Calculated properties

HSE gives an added F atom (bonded to 1 Si at 1.60 Å; 0.4 Å into the amorphous Al2O3 from the interface) at a Si dangling bond (backed by two Si and one O) with added F (charge 0; 0.2 Å into the Si from the interface) in a stack of Al2O3/Si(001) interface (remark: one small model of the interface) a ground-state intrinsic atomic orbital (IAO) charge on the fluorine atom of -0.52 e.